First-principles data

Formula & Space group & System & Functional & Remark & Result \\
\hline
α-quartz SiO2 & P3221 & Sb on Si's site & r2SCAN with HSE06 band edges & this method missed its lab check on levels & classical barrier to nonradiative capture (hole capture at charge -1) 1.17 eV \\
hexagonal GeO$_{2}$ & - & Al substitutional on Ge & DD-RSH-CAM & this method missed its lab check on levels & classical barrier to nonradiative capture (electron capture at charge 0) 1.57 eV \\